Calculations on the tetragonal polymorph of ZrO2 (P42/nmc) with 12.5% of its cation sites taken by Gd and 12.5% by Nb (stress-free, one quasi-random Zr24Gd4Nb4O64 cell) with DFT (r2SCAN) (remark: not checked against measurements) yield a mean optical permittivity of 5.07.